Computed values

LAK on r2SCAN geometries predicts that an O atom (bonded to 1 In, 1 Ga and 1 Zn; 3.84 Å from the defect) at interstitial H (charge -1; as a hydroxyl; nearest metals Ga at 2.4 Å, Ga at 2.5 Å, Ga at 2.7 Å, In at 2.8 Å and Ga at 2.9 Å) in amorphous InGaZnO4 (remark: such values missed their lab check; a learned potential made the glass; it may ionize in a larger cell; metals trap two of the electrons, and in HSE06 such forms are almost never as stable as charge +1) has a quadrupole coupling C_Q of ¹⁷O of 3.76 MHz.